Formula	Symmetry	Method	Result
LiTi3Cu2	P4/nmm	r2SCAN+rVV10	weighted surface energy of the Wulff shape 1.27 J/m2; proportion of the equilibrium particle surface occupied by the dominant facet type 56 %; equilibrium morphology flatness 2.55; equilibrium crystal shape (ECS) elongation 1; sphericity of the equilibrium crystal shape 0.78; formation energy of a 5-nanometer particle 0.121 eV per atom
Sc5Zr11HgB30Bi	P3m1, no. 156	r²SCAN	weighted surface energy of the Wulff shape 0.81 J/m2; proportion of the equilibrium particle surface occupied by the dominant facet type 82 %; equilibrium morphology flatness 9.02; equilibrium crystal shape (ECS) elongation 1
Sc6Ta3C6S2Cl	P-3m1, no. 164	r²SCAN	weighted surface energy of the Wulff shape 0.94 J/m2; proportion of the equilibrium particle surface occupied by the dominant facet type 63 %; equilibrium morphology flatness 3.18; equilibrium crystal shape (ECS) elongation 1; sphericity of the equilibrium crystal shape 0.71; formation energy of a 5-nanometer particle -1.142 eV per atom
MgF2	Pnma	r2SCAN+rVV10	weighted surface energy of the Wulff shape 0.81 J/m2; proportion of the equilibrium particle surface occupied by the dominant facet type 29 %; equilibrium morphology flatness 1.15; equilibrium crystal shape (ECS) elongation 1.14; sphericity of the equilibrium crystal shape 0.94; formation energy of a 5-nanometer particle -3.735 eV per atom